DFT results

formula	symmetry	system	functional	remark	result
Ba3ScTi2O9	P-3m1	-	DFT-PBEsol	-	bulk modulus 155 GPa
Mo2SeTe3	P2/m	P substituting for Se, 1 in 4	rVV10	doubtful	substitutional energy 0.87 eV